DFT results

crystal  space group  functional  shear elastic modulus [GPa]  E [GPa]
Ba2ScRuAsO3  P4/nmm, no. 129  r²SCAN+rVV10  53  135
La3Ge2Si  Cmcm, no. 63  r²SCAN  42  105
Mn4Al5Si3  Cm, no. 8  r²SCAN  138  326
La5AlS4  I4/m, no. 87  GGA-PBEsol  38  98
La3Bi2Se  P-3m1, no. 164  r²SCAN+rVV10  33  84
caesium tetrafluoroaluminate (CsAlF4)  I41/a, no. 88  r²SCAN  5  15
CsY3Te4  R-3m  r²SCAN+rVV10  20  52
Sc3TiTa4C8  R-3m, no. 166  r²SCAN  202  481